Formula	Symmetry	Theory	Computed direct gap E_g^dir [eV]	ρ [g/cm^3]	Decomposition energy ΔE_d (compound minus competing phases) [meV/atom]
CsK3SnGe8	I4mm	r2SCANh	1.91	3.67	64